Li(Ga)-V(O) in beta-gallium oxide (on the Ga site with 6 O neighbours at a mean 2.00 Å and the O site with 3 Ga neighbours at a mean 1.87 Å, net spin 1 μB at charge -1 and 0 μB at charge -2, in a metastable form at charge -1) was studied in HISS (remark: one charge is never the lowest (negative U); such values missed their lab check), where its vertical optical emission energy, conduction band to defect, charge -1 before capture equals 0.51 eV and its vertical electron photoionization energy of the defect in charge state -2 equals 3.58 eV.